DFT results

1. tetragonal K2GeCl6 (space group I4/m), neutral H at an interstitial site, 36-atom cell, from the pure elements: LDA (remark: doubtful: it includes the strain energy of another functional's geometry) defect formation energy 0.37 eV
2. trigonal Ta2WMoN4 (space group P3m1), neutral missing Ta atom (site 2 of 2), 32-atom cell, from the pure elements: GAM (remark: doubtful: it includes the strain energy of another functional's geometry) defect formation energy -0.03 eV
3. orthorhombic Cs2AuBi (space group Cmcm), neutral Bi-on-Au antisite defect, 32-atom cell, from the pure elements: r2SCAN (remark: doubtful: it includes the strain energy of another functional's geometry) defect formation energy 0.88 eV
4. ZrP (space group R3m), neutral Zr interstitial, 28-atom cell, P-rich: r2SCAN defect formation energy 7.07 eV
5. WMoGeSi3 (space group P4mm), neutral Ge-on-Mo antisite, 24-atom cell, from the pure elements: PET-OMat-S (machine-learned potential) defect formation energy 4.82 eV
6. PtV2Te6, neutral Pt-on-vanadium antisite defect in a sheet, 27-atom cell, from the pure elements: PBEsol defect formation energy 0.00 eV
7. CdZnS2 (space group Pmm2), neutral Zn-on-Cd antisite (site 2 of 2), 24-atom cell, from the pure elements: HSE06 (remark: doubtful: it includes the strain energy of another functional's geometry) defect formation energy -0.45 eV
8. TlSnCl3 (space group R-3), neutral Tl-on-Sn antisite, 30-atom cell, from the pure elements: MS-PBEl (remark: doubtful: it includes the strain energy of another functional's geometry) defect formation energy 0.46 eV